DFT-r2SCAN run on ordered Sr0.5Ca0.5O (space group R-3m, rhombohedral), (0001) biaxial strain, ε = +2% finished: conduction-band effective mass = 0.55 mₑ
DFT-r2SCAN run on Ba2Au3In4Ga (space group P-4m2, tetragonal), (100) biaxial strain, ε = -1% finished: electronic density of states near the Fermi level (within about 0.2 eV) = 0.502 states/eV per atom, mean in-plane normal stress in the tension-positive convention = -1.024 GPa
r2SCAN+SOC run on Cd7Al (space group Fm-3m) finished: cell volume per atom = 21.2 Å3/atom
DFT-r2SCAN run on Cu6Si2O7 (space group C2/m) finished: density = 5.413 g/cm^3, average nearest-neighbor distance = 1.763 Å, lattice constant a = 12.00 Å, cell length b = 8.789 Å, unit-cell parameter c = 9.914 Å, cell angle beta (conventional cell) = 104.7 °
MACE-MPA-0 (machine-learned potential) run on Hf3InO (space group Cmcm, orthorhombic) finished: lowest ω_opt(Γ) (< 0 if imaginary) = 46.46 cm^-1
DFT-r2SCAN run on ordered Mg0.4Zn0.6S (space group Imm2, orthorhombic), under uniaxial strain of +0.5% in the [010] direction finished: hole effective mass mh* harmonically averaged over directions = 0.553 mₑ, strain energy per atom = 0.106 meV atom⁻¹, uniaxial stress (tension positive) = 0.382 GPa
SevenNet-0 (machine-learned potential) run on NiPd3Au3Al (space group C222, orthorhombic) (remark: doubtful: it relaxed to a cell whose proportions differ from the given one's by over 8%) finished: cell volume per atom = 15.6 Å3/atom
DFT-r2SCAN run on VCoNiSi3 (space group R3m, rhombohedral) finished: lowest photon energy hν with α ≥ 10 μm⁻¹ = 1.235 eV, reflectance R at λ = 589 nm = 49.93 %, refractive index at a wavelength of 589 nm = 4.693, Im(ñ) at 589 nm = 2.255, refractive index at a wavelength of 193 nm = 1.796, Im(ñ) at 193 nm = 2.593
PBEsol+D3 run on Ca4Cd2As2BiSb (space group Cm, monoclinic) finished: hole effective mass mh* harmonically averaged over directions = 0.249 mₑ
PBEsol+SOC run on NdSb2O4Cl (space group P4/mmm) (remark: doubtful: the average over energy may be far from the value at the Fermi level itself, and can even change the other way) finished: electronic density of states near the Fermi level (within about 0.2 eV) = 0.690 states/eV per atom
DFT-r2SCAN run on RbMgNaTe2 (space group I-4m2, tetragonal) finished: conduction-band effective mass = 0.23 mₑ
SOGGA run on Ti3V2N4 (space group C2/m, monoclinic), at p = 4 GPa finished: cell volume per atom = 9.6 Å3/atom
vdW-DF2 run on MnFePtNi (space group Pmmm) finished: electronic density of states near the Fermi level (within about 0.2 eV) = 1.184 states/eV per atom, DOS spin polarization near EF = 7.83 %, maximum spin magnetic moment on a single atom = 2.854 μ_B
r2SCAN+D3(BJ) run on C6H6N2O2Te (space group P-1), -1% biaxial strain in the (001) plane finished: conduction-band effective mass = 2.26 mₑ
DFT-r2SCAN run on Cs4Li3AgTi2Te8 (space group C2, monoclinic), (001) biaxial strain, ε = +1% finished: hole effective mass mh* harmonically averaged over directions = 0.866 mₑ, strain energy per atom = 0.631 meV atom⁻¹, mean in-plane normal stress in the tension-positive convention = 0.279 GPa
DFT-r2SCAN run on PdNiF6 (space group R-3, rhombohedral), ↑↑ spin arrangement finished: maximum spin magnetic moment on a single atom = 1.698 μ_B